Simulation summary

## LiUBr2Cl4 (space group #5)
r2SCAN+rVV10 shifted to the HSE06 gap results
n(589 nm) at 25° from the a axis: 1.96
refractive index nb at 589 nm: 2.04
refractive index at 47° from [001] at a wavelength of 589 nm: 2.05

## Sn5Se4 (space group #14)
r2SCAN+rVV10 results
hole effective mass at 18° from the a axis: 0.29 mₑ
hole eff. mass (b direction): 0.31 mₑ
hole effective mass at 18° from the normal to the ab plane: 0.43 mₑ

## LiUSn2S5 (space group #36)
r2SCAN+rVV10 results
E_hull: 81 meV per atom
cohesive energy Ec: 4.37 eV per atom
ρ_calc: 4.90 g/cc
formation energy per atom including spin-orbit coupling: -1.054 eV per atom

## SrCa12Ag6 (space group #204)
DFT (r2SCAN) results
average interband contribution to Im(ε) in the 800–2500 nm range: 34

## Ti2MoZn (space group #123)
DFT (r2SCAN) results
interband ε2 at 0.5 eV: 76
interband ε2 at 0.75 eV: 39
interband ε2 at 1 eV: 32
interband ε2 at 1.25 eV: 28
interband ε2 at 1.5 eV: 26
interband ε2 at 2 eV: 31

## Mg3Rh3Si8 (space group #216)
DFT (r2SCAN) results
absorption cross section per unit volume of a small sphere in water from 400 to 700 nm: 12 μm²/μm³
absorption cross section per unit volume of a small sphere in water from 700 to 1350 nm: 3.7 μm²/μm³

## ScMg3Ir8 (space group #156)
DFT (r2SCAN) results
worst-axis resistivity scaling figure of merit ρ0 × λ: 16.6 ×10⁻¹⁶ Ω m²

## La2Ru3Ge (space group #166)
DFT (r2SCAN) results
bulk modulus K: 136 GPa

## Ca2Fe2Ni15 (space group R-3m)
DFT (r2SCAN) results
worst-axis resistivity scaling figure of merit ρ0 × λ: 16.3 ×10⁻¹⁶ Ω m²
spin polarization P of the electric current: 65 %

## Ca3InGa (space group #63)
DFT (r2SCAN) results
hyperbolic spectral bandwidth Δ(ħω): 0.00 eV
average interband contribution to Im(ε) in the 800–2500 nm range: 26

## LaIr2GeP (space group #129)
DFT (r2SCAN) results
unscreened plasma energy of the conduction electrons: 3.80 eV
smallest principal Drude plasma energy ħω_p: 2.66 eV
energy of the lowest plasmon mode: 16.63 eV
absorptance averaged over the solar spectrum in the opaque limit: 49 %
visible light transmittance of a 10 nm film: 35 %
hyperbolic spectral bandwidth Δ(ħω): 0.00 eV

## Mg5Au4Al (space group P4/mmm)
DFT (r2SCAN) results
volume per atom: 17.8 Å^3/atom

## LaNi2Ga3 (space group #63)
DFT (r2SCAN) results
absorption cross section per unit volume of a small sphere in water from 400 to 700 nm: 16 μm²/μm³
absorption cross section per unit volume of a small sphere in water from 700 to 1350 nm: 5.4 μm²/μm³

## La2Pt4Zn3In (space group #115)
DFT (r2SCAN) results
number of electrons in occupied 5d states per La atom: 2.1
centroid of the occupied La 5d PDOS (EF = 0): -2.91 eV
number of electrons in occupied 4f states per La atom: 0.2
centroid of the occupied La 4f PDOS (EF = 0): -2.19 eV
number of electrons in occupied 5d states per Pt atom: 9.2
centroid of the occupied Pt 5d PDOS (EF = 0): -3.36 eV

## CdZnS2 (space group I-42d)
DFT (r2SCAN) results
main component Vzz of the EFG tensor at S: -0.84 ×10²¹ V/m²
asymmetry parameter η of the S EFG tensor: 0.32
magnitude of CQ(S): 1.42 MHz
highest S NQR frequency: 0.720 MHz

## SrZrO3 (space group #127)
DFT (r2SCAN) results
Zr–O nearest-neighbor distance: 2.09 Å
Sr–O nearest-neighbor distance: 2.62 Å

## Sr2NpO2N2 (space group I4/mmm)
r2SCAN shifted to the HSE06 gap results
calculated absorption onset relative to the band gap: 0.00 eV
lowest photon energy with direct absorption coefficient α_dir ≥ 10 μm⁻¹: 1.84 eV
direct absorption coefficient at 589 nm: 10 per μm
ideal solar cell efficiency for a 0.5 μm thick absorber with direct absorption only: 27.3 %

## BaCd2Si3O9 (space group #2)
DFT (r2SCAN) results
calculated minimum direct band gap: 3.90 eV

## C6H12FeN8O8 (space group #2)
r2SCAN+rVV10 results
hole eff. mass (b direction): 1.0 mₑ
hole mass 7° off the bc-plane normal: 21 mₑ

## zircon-type LuPO4 (space group I41/amd)
hybrid DFT (HSE06) results
calculated band-gap energy: 8.03 eV
lab value: band gap 8.27 eV (approximate value)

## Co3Al (space group #123)
DFT (r2SCAN) results
volume per atom: 11.3 Å^3/atom

## TlClO3 (space group R3m)
DFT (r2SCAN) results
calculated band-gap energy: 4.86 eV

## NH4BAsO4F (space group Cc)
r2SCAN+rVV10 shifted to the HSE06 gap results
lowest photon energy with direct absorption coefficient α_dir ≥ 1 μm⁻¹: 7.14 eV
calculated absorption onset relative to the band gap: 0.28 eV
lowest photon energy with direct absorption coefficient α_dir ≥ 10 μm⁻¹: 7.68 eV
direct absorption coefficient at 589 nm: 0.00 per μm
ideal solar cell efficiency for a 0.5 μm thick absorber with direct absorption only: 0.0 %

## Ra3Cu2H8 (space group #166)
DFT (r2SCAN) results
avg. Bader vol. (Ra): 30.2 Å^3
avg. Bader vol. (Cu): 16.9 Å^3
avg. Bader vol. (H): 10.1 Å^3